Computed values

When a single S atom adsorbed on Ag(111) is calculated with r2SCAN+rVV10, the shortest adatom–Ag bond length at the saddle point of the hop with the lowest activation energy is 2.40 Å, the perpendicular height at the transition state for the most favourable hop, referenced to the clean surface's highest atom is 1.72 Å, the net atomic charge from Bader analysis at the saddle of the easiest hop is -0.63 e and the Hirshfeld spin moment (absolute value) of the diffusing adatom at the top of the lowest hopping barrier is 0.00 μ_B.